Computed values

We ran PBEsol on HSE06 bands + spin-orbit coupling on C3Si2Ti (space group #119) (+2% isotropic strain within the (001) plane) (remark: doubtful) and found that its electron mobility perpendicular to the strained plane at room temperature is 17.98 cm²/(V s), its directionally averaged hole mobility at room temperature is 243.5 cm²/(V s), its ⟨μh⟩ in the strained plane (300 K) is 212.5 cm²/(V s) and its μh (300 K, perpendicular to the strained plane) is 305.6 cm²/(V s).